Calculations on an As-for-Ge substitution (site 2 of 3) in GeSi (P-3m1) (1/24 substitution) with r²SCAN+rVV10 (remark: doubtful: the moment doesn't fit the electron count, so bands are partly filled on this k-mesh) yield a net spin magnetisation per cell of 0.726 μB and a highest spin moment of any atom of 0.026 μB. Calculations on a P-for-Se substitution in Al2SSe (P-6m2) (1/18 substitution) with PBE+D3 yield a net spin magnetisation per cell of 1 μB and a highest spin moment of any atom of 0.140 μB. Calculations on a Fe-for-Mn substitution in manganese aluminum oxide spinel (1/8 substitution) with AM05 yield a net spin magnetisation per cell of 1.001 μB and a highest spin moment of any atom of 4.327 μB. With DFT (r2SCAN), we obtain for a Mg-for-Sn substitution in Ge4Si3Sn (P-43m) (1/4 substitution) (remark: doubtful: the moment doesn't fit the electron count, so bands are partly filled on this k-mesh) a net spin magnetisation per cell of 0.889 μB and a highest spin moment of any atom of 0.037 μB. With DFT (PBEsol), we obtain for a neutral Si vacancy in willemite-II silicon nitride (supercell of 28 atoms) a net spin magnetisation per cell of 4 μB. With DFT-LDA, we obtain for Br substituting for Se in Th2N2Se (I4/mmm) (1 in 5) (remark: doubtful) a net spin magnetisation per cell of 0.005 μB and a highest spin moment of any atom of 0.000 μB. With DFT (PBE), we obtain for Sb substituting for Sn (next to 4 S and 2 Te) in Sn2S3Te (Ima2) (1 in 8) (remark: doubtful) a net spin magnetisation per cell of 0.117 μB and a highest spin moment of any atom of 0.031 μB. Calculations on a neutral Pb vacancy (site 2 of 3) in Pb5S4Te (C2/m) (supercell of 30 atoms) with DFT (PBE) yield a net spin magnetisation per cell of 0.001 μB and a highest spin moment of any atom of 0.000 μB. Calculations on Mo substituting for Ta in TaNbO5 (Pm) (1 in 4) with DFT (PBE) yield a net spin magnetisation per cell of 1 μB. Calculations on a neutral Cd vacancy (next to 4 Se) in Cd2Se3TeZn2 (P3m1) (supercell of 32 atoms) with DFT (PBE) yield a net spin magnetisation per cell of 0.002 μB and a highest spin moment of any atom of 0.000 μB. Calculations on a neutral Si vacancy (site 1 of 2) in silicon dioxide (SiO2) (P2_1) (supercell of 36 atoms) with DFT (PBEsol) yield a net spin magnetisation per cell of 4 μB and a highest spin moment of any atom of 0.726 μB. Calculations on a P-for-O substitution (3-fold site) in monoclinic hafnia (1/16 substitution) with DFT (PBE) yield a net spin magnetisation per cell of 1 μB and a highest spin moment of any atom of 0.370 μB. With DFT (PBEsol), we obtain for a neutral As vacancy (next to 3 Al and 1 Ga) in CuPt-ordered GaAlAs2 (R3m) (64-atom cell) (remark: doubtful) a net spin magnetisation per cell of 0.492 μB and a highest spin moment of any atom of 0.048 μB. With PBE0, we obtain for a Bi-for-Sn substitution in MoS4Sn (P-6m2) (biaxial ε∥ = -2% on (0001), doping level 1/4) (remark: doubtful) a net spin magnetisation per cell of 0.000 μB and a highest spin moment of any atom of 0.000 μB. With MS2, we obtain for a F-for-O substitution in titanium orthosilicate (TiSiO4) (F-43m) (with 25% fluorine) a net spin magnetisation per cell of 1 μB and a highest spin moment of any atom of 0.824 μB. With DFT (r2SCAN), we obtain for a neutral Ti vacancy in HfO6Sr2Ti (I4/m) (supercell of 40 atoms) a net spin magnetisation per cell of 4 μB and a highest spin moment of any atom of 0.470 μB. Calculations on Al substituting for Zn (site 1 of 4) in MnZn4Se5 (Cm) (1 in 12) with DFT (PBE) (remark: doubtful: the moment doesn't fit the electron count, so bands are partly filled on this k-mesh) yield a net spin magnetisation per cell of 14.12 μB and a highest spin moment of any atom of 4.025 μB. With DFT (PBE), we obtain for a neutral Ti vacancy in SiTiY (P4/nmm) (supercell of 24 atoms) (remark: doubtful) a net spin magnetisation per cell of 2.437 μB. Calculations on Tl substituting for Hg in MgHgSeTe (R3m) (14.3% Tl) with PW91 (remark: doubtful: the moment doesn't fit the electron count, so bands are partly filled on this k-mesh) yield a net spin magnetisation per cell of 0.548 μB and a highest spin moment of any atom of 0.092 μB. Calculations on neutral interstitial N in AlB2N3 (Cmc2_1) (supercell of 48 atoms) with DFT-LDA yield a net spin magnetisation per cell of 1 μB and a highest spin moment of any atom of 0.420 μB. Calculations on a Ru-for-Ti substitution in a sheet of titanium tribromide (TiBr3) (1/8 substitution) with DFT (PBEsol) yield a net spin magnetisation per cell of 6 μB and a highest spin moment of any atom of 0.821 μB. Calculations on a Bi-for-Te substitution (site 3 of 3) in SeTe3Zn4 (R3m) (1/12 substitution) with DFT (PBE) (remark: doubtful: the moment doesn't fit the electron count, so bands are partly filled on this k-mesh) yield a net spin magnetisation per cell of 0.558 μB and a highest spin moment of any atom of 0.143 μB. With DFT (PBEsol), we obtain for W substituting for Nb (site 1 of 2) in MgNb2O6 (P-421m) (1 in 8) a net spin magnetisation per cell of 1 μB. With DFT (PBE), we obtain for a P-for-Se substitution (site 2 of 2) in Cd5Se2Te3 (R3m) (with 16.7% phosphorus) (remark: doubtful) a net spin magnetisation per cell of 0.169 μB and a highest spin moment of any atom of 0.018 μB. Calculations on neutral interstitial H in cubic potassium fluorosilicate (Fm-3m) (supercell of 36 atoms) with DFT (r2SCAN) yield a net spin magnetisation per cell of 1 μB and a highest spin moment of any atom of 0.391 μB. With revPBE+D3, we obtain for a Cu-for-Zn substitution in zinc-blende ZnS (with 25% copper) (remark: doubtful) a net spin magnetisation per cell of 0.304 μB and a highest spin moment of any atom of 0.117 μB. Calculations on S substituting for P in Al3PAsSb (P3m1) (1 in 4) with PBE0 (remark: doubtful) yield a net spin magnetisation per cell of 0.500 μB and a highest spin moment of any atom of 0.007 μB. Calculations on a neutral S vacancy (6-fold site) in AgCrS2 (R3m) (28-atom cell) with DFT (PBEsol) yield a net spin magnetisation per cell of 21 μB and a highest spin moment of any atom of 2.902 μB. With PBE+D3(BJ), we obtain for a neutral W vacancy in 2H-tungsten diselenide (supercell of 24 atoms) (remark: doubtful: the moment doesn't fit the electron count, so bands are partly filled on this k-mesh) a net spin magnetisation per cell of 0.750 μB and a highest spin moment of any atom of 0.105 μB. Calculations on Zn substituting for Li in NaLiNb2O6 (R3) (1 in 4) with RPBE (remark: doubtful) yield a net spin magnetisation per cell of 0.004 μB and a highest spin moment of any atom of 0.001 μB. Calculations on a neutral Sc vacancy in O7Sc2SiTi (Cm) (supercell of 33 atoms) with DFT (PBEsol) (remark: doubtful) yield a net spin magnetisation per cell of 1 μB. Calculations on a Br-for-S substitution in O3-type sodium chromium disulfide (R-3m) (1/14 substitution) with DFT (PBEsol) yield a net spin magnetisation per cell of 22 μB and a highest spin moment of any atom of 2.816 μB.